Calculated properties

crystal; space group; system; theory; result
Hf4Zr3N7; R-3m; +1% uniaxial strain along [0001], other dimensions held; MACE-MPA-0 (machine-learned potential); "total energy per atom referenced to zero strain 1.424 meV per atom; axial stress under uniaxial loading (tensile positive) 3.797 GPa"
Ba2SrTi3O9; Cmmm, no. 65; +1% (001) biaxial strain; rigid-ion Morse (force field); "total energy per atom referenced to zero strain 1.674 meV per atom; average in-plane stress (tensile positive) 2.105 GPa"
rock salt AgF; Fm-3m, no. 225; +1.2% strain applied along the [001] axis; PET-MAD-S 1.6 (machine-learned potential); "total energy per atom referenced to zero strain 0.382 meV per atom; axial stress under uniaxial loading (tensile positive) 0.589 GPa"
Mo3InSe3; P63/m; -3% uniaxial strain along [11-20]; GGA-PBE; "total energy per atom referenced to zero strain 1.844 meV per atom; axial stress under uniaxial loading (tensile positive) -0.815 GPa"
RbCaBr2I; Pmma, no. 51; +2.4% strain applied along the [001] axis; PET-OMat-S+D3(BJ) (machine-learned potential); "total energy per atom referenced to zero strain 1.601 meV per atom; axial stress under uniaxial loading (tensile positive) 0.549 GPa"
GeSi2O6; C222, no. 21; +2% strain applied along the [001] axis; PET-OMat-S (machine-learned potential); "total energy per atom referenced to zero strain 1.535 meV per atom; axial stress under uniaxial loading (tensile positive) 1.673 GPa"
h-BN; -; +0.5% (0001) biaxial strain; LDA; "total energy per atom referenced to zero strain 1.482 meV per atom; average in-plane stress (tensile positive) 5.540 GPa"
InGaAl2O6; R3, no. 146; +2% strain applied along the [0001] axis; GGA-PBEsol; "total energy per atom referenced to zero strain 3.331 meV per atom; axial stress under uniaxial loading (tensile positive) 5.686 GPa"